DFT results

Calculations on the gas-phase dissociation nPr⁺ (rearranged) → CH3CH2CH + H⁺ (parent molecule: propyl radical) with ωB97M-V//ωB97X-D3(BJ) (remark: not checked against measurements; a ground state's spin is unsure) yield a 0 K dissociation energy of 10.98 eV.
With LDA, we obtain for rutile TiO2 with 4 Ti replaced by Ga and 4 by Sb in a supercell of 8 formula units (zero-stress geometry in P-421m, lowest-energy atomic arrangement found, directions of the perfect rutile cell, taking a ≤ b) (remark: the same calculation in PBEsol on the r2SCAN+rVV10 structure missed its lab check) an optical dielectric constant along the a axis of 4.41, an optical dielectric constant along the b axis of 4.41 and an ε_∞ (E ∥ c) of 4.74.